Simulation summary

KSr₂RuO₅(010) (space group No. 71), 9.1 Å thin film | hybrid DFT (HSE06) (remark: not the ground state) | N(E) within ~0.2 eV of E_F 0.110 states/eV per atom | spin polarisation near the Fermi level 38.29 % | max. atomic spin moment m_s 1.754 Bohr magnetons
SrAu₁₀Zn₂ (space group No. 2) | HISS | N(E) within ~0.4 eV of E_F 0.238 states/eV per atom
CdZnIn₄O₈ (space group No. 12), Oᵢ[0] center, 28-atom supercell | GW (G0W0 from r²SCAN) | calculated max. energy gap near E_F 1.688 eV | calculated occupied-unoccupied gap 1.688 eV
CuAgCdSiS₂Te₂ (space group No. 5) | DFT-PBEsol (remark: doubtful: the gap is so narrow that the bands may be inverted) | hole effective mass (harmonic mean over directions) 0.472 m_0
Na₄RuH₆ (space group No. 167) | DFT (r2SCAN) | lattice parameter a 9.043 Å | cell length c 11.26 Å
RbTeS2 (space group P1) | DFT-PBEsol | volume per atom 32.1 Å3/atom
Ag4Al7 (space group C2/m), (001) surface, 6.6 Å film | DFT (r2SCAN) | N(E) within ~0.2 eV of E_F 0.300 states/eV per atom
CaInBr₃, (010)-oriented film, ~14 Å thick, outermost In replaced by Ag | DFT (LDA) | electron affinity χ 3.56 eV
PtTe (space group R-3m), Ca substituting for Pt, 7.14% Ca | hybrid DFT (HSE06) | N(E) within ~0.4 eV of E_F 0.425 states/eV per atom
Ti₄Nb₄Ir(110) (space group No. 139), 13.6 Å thin film | DFT (r2SCAN) | mean nearest-neighbor separation 2.688 Å | slab thickness between the outermost nuclei 11.44 Å | minimum interatomic distance 2.584 Å
BaPdTe (space group No. 109) | r²SCAN+SOC | electron effective mass 0.15 m_0
MoRh₂Al(110) (space group No. 123), 9.9 Å thin film | r²SCAN+D3(BJ)+SOC | E_surf 3.12 J m⁻²